tetragonal Sr4In2N in I4_1/amd, No. 141 was studied in HSE03, where its D(E) averaged from about 0.4 eV below to about 0.4 eV above E_F equals 0.376 states/eV per atom.